## V_O near the Al2SiO5/GaN(0001) interface, depth 4.0 Å in a-Al2SiO5 from interface 1 (Ga-face GaN (0001) against Al2SiO5), site coordinated by 2 Al and 1 Si
TASK results
remark: one site in one model; a nearby site is lower; a lower state of another sort isn't counted; includes a wider rearrangement of the stack; a lower structure may be missing; the same calculation in HSE06 missed its lab check
+2/0 trap level above the GaN valence band edge: 2.34 eV

## N vacancy near the interface of SiO2 on the polar faces of GaN, d = 0.7 Å from interface 2 into GaN, (000-1) N-face of GaN abutting SiO2, NN: 3 Ga + 1 Si
TASK results
remark: one site in one model; a metastable level in HSE06; the same calculation in HSE06 missed its lab check
0/-1 trap level above the GaN valence band edge: 2.46 eV

## Ga vacancy near the interface of coherently strained Al0.25Ga0.75N on GaN(0001), Al0.25Ga0.75N side of interface 2, which is the N-polar (000-1) face of GaN, 6.1 Å in, 4 N nearest neighbours
HSE06 results
remark: one site in one model; the defect moves or rebonds away from this site; includes a wider rearrangement of the stack; not converged with the cell's size; this method missed its lab check
+3/0 trap level above the GaN valence band edge: 0.71 eV
EC − Et (+3/0, GaN): 2.50 eV
+3/0 trap level above the Al0.25Ga0.75N valence band edge: 0.98 eV
EC − Et (+3/0, Al0.25Ga0.75N): 2.74 eV

## Ga dangling bond with three N back-bonds plus an added F atom near the interface between Si3N4 and GaN(1-100), located in GaN, interface 1 at a distance of 0.6 Å
TASK results
remark: one site in one model; one charge is only metastable; a lower structure may be missing; the passivant also bonds to other atoms; involves a charge at which the stack's own anions bond to each other; the carrier is trapped on other atoms nearby; the same calculation in HSE06 missed its lab check
+2/+1 trap level above the GaN valence band edge: -0.20 eV

## Ga on Al's site near the interface of Al2O3 on GaN(0001), 4.9 Å into the amorphous Al2O3 from interface 2, the N face, (000-1), of GaN against Al2O3, at a site bonded to 5 O
HISS results
remark: one site in one model; a metastable level in HSE06; includes a wider rearrangement of the stack; not converged with the cell's size; the same calculation in HSE06 missed its lab check
-1/-2 trap level above the GaN valence band edge: 3.82 eV